Calculated properties

Q: What does HSE06 (CP2K, on a learned potential's structure, spin orbit: False) give for the P diffusion hop via O-Ge-O, with Ge on the Si⁴⁺ site, in SiO₂/Si(001) interface model A (around site 28, ∠Si-O-Si = 148° and 148°)?
A: The reaction energy of the hop is -0.0756 eV and the activation barrier Ea for the diffusion jump is 1.43 eV.

Task: estimate the r²SCAN (VASP, on a learned potential's structure, coarse mesh) result for a (10-14) grain boundary in Ru with C in hole 1 and O in hole 2 and C in hole 3.
Answer: per-defect segregation energy -1.25 eV and grain boundary excess energy -0.265 J m-2

Q: What does PET-MAD (a learned potential) give for a (11-21) grain boundary in Ru with its roomy atom taken out, in a 2-fold cell?
A: The per-defect segregation energy is -0.624 eV, the grain boundary excess energy is 1.31 J m-2 and the grain boundary excess volume is 0.244 angstrom.

Task: estimate the PET-MAD (a learned potential) result for a Σ17(223) grain boundary in Ir with H in hole 2 and P for its tight atom.
Answer: per-defect segregation energy -0.502 eV, grain boundary excess energy 0.658 J m-2 and grain boundary excess volume 0.651 angstrom

Q: What does r²SCAN (CP2K, on a learned potential's structure) give for the S-doped Ru (101̄1) GB (interstitial site 2)?
A: The GB resistance-area product (RA) is 0.6875 fΩ m².

Q: What does a tunnelling model on r²SCAN (our DFT code, unrelaxed, k points: 4) give for substitutional Ga at Ge site 10, coordinated by 8 Ti, on the amorphous side of the Ti₀.₅₀(Si,Ge)0.50/Si₀.₅Ge₀.₅ interface (sample 17)?
A: The log10 of the specific contact resistivity in Ω·cm² is -9.02.

Q: What does a tunnelling model on r²SCAN (VASP, relaxed) give for the As-doped a-Ti₀.₅₀Si₀.₅₀/Si contact (wide sample 1, dopant on Si site 4 in plane 1, coordination: 3 Ti + 3 Si)?
A: The log10 of the specific contact resistivity in Ω·cm² is -9.37.

Task: estimate the a tunnelling model on r²SCAN (VASP, relaxed) result for Si₀.₅Ge₀.₅ contacted by amorphous Ti₀.₅₀(Si,Ge)0.50 (wide sample 10) with the Si atom at site 1 of plane 1 (first neighbours: 3 Ge, 1 Si) replaced by P.
Answer: log10 of the specific contact resistivity in Ω·cm² -8.95

Task: estimate the PET-MAD (a learned potential, unrelaxed) result for In in a void of the film (site 1, with 2 Ti, 5 Ge and 3 Si as neighbours) at a contact of amorphous Ti0.50(Si,Ge)0.50 on Si0.5Ge0.5, sample 13.
Answer: impurity segregation energy from the bulk 1.58 eV

Q: What does r²SCAN (VASP, four layers) give for O/Re/Ru/Re(0001) at +1% strain?
A: The O adsorption energy at 1/4 ML coverage is -3.77 eV, the energy of adsorption of additional oxygen from 1/4 up to 1/2 monolayer coverage is -3.67 eV, the adsorption energy of oxygen on increasing the coverage from 1/2 to 1 ML is -3.35 eV and the work-function change Δφ at 1/4 monolayer is 0.01 eV.

Q: What does kinetic Monte Carlo on PET-MAD (a learned potential) give for O/W(110) after exposure to 1 L of O₂ at 350 K?
A: The O_ads coverage is 0.32 ML.

Task: estimate the r²SCAN result for the Σ5(100) twist GB of Cu with its roomy and tight lattice sites both vacant.
Answer: per-defect segregation energy -0.512 eV, grain boundary excess energy 1.49 J m-2, grain boundary excess volume 0.635 angstrom and GB resistance-area product (RA) 0.2234 fΩ m²

Q: What does r²SCAN (VASP, relaxed) give for Sb_Si at the a-Ti₀.₅₀Si₀.₅₀/Si contact (sample 15, plane 2, site 4, neighbours: 1 Ti, 4 Si)?
A: The impurity segregation energy from the bulk is -0.646 eV, the shift in the Schottky barrier for electrons is -0.231 eV and the volume expansion caused by the dopant is 9.77 Å3.

Q: What does PET-MAD (a learned potential) give for Sb hopping along O-Ge(for Si⁴⁺)-O in amorphous SiO2, model C (around 60: Si-O-Si 131° and 129°)?
A: The energy of formation relative to the atom in the silicon crystal is 2.23 eV and the reaction energy of the hop is -0.0681 eV.

Q: What does PET-MAD (a learned potential) give for the S jump across site 44 (∠Si–O–Si = 168°) along Si³⁺–O–Si⁴⁺ in model A of the Si(111)–SiO₂ interface?
A: The reaction energy of the hop is 0.248 eV and the activation barrier Ea for the diffusion jump is 1.12 eV.

Q: What does r²SCAN (VASP, relaxed) give for C for Si in plane 4 (site 2, with 2 Ge and 2 Si as neighbours) at a contact of amorphous Ti0.62(Si,Ge)0.38 on Si0.5Ge0.5, sample 1?
A: The impurity segregation energy from the bulk is -0.0446 eV, the shift in the Schottky barrier for electrons is 0.028 eV and the volume expansion caused by the dopant is -14.6 Å3.